Computed values

With r2SCAN+rVV10, we obtain for a Pca2_1 HfO₂ (001) slab in vacuum (6 cation layers) (polar axis ∥ c, H₂O adsorbed on both sides (1 per side per 26 Å² cell), the positive side losing 1 H⁺ per cell to the negative side) (remark: not checked against measurements) a σ_surf along the 5.01 Å cell vector (tension-positive convention) of 0.81 N/m, a tension-positive surface stress at right angles to the cell's 5.01 Å side of -0.43 N/m and a magnitude of the surface stress f_xy (x along the 5.01 Å cell edge) of 2.37 N/m.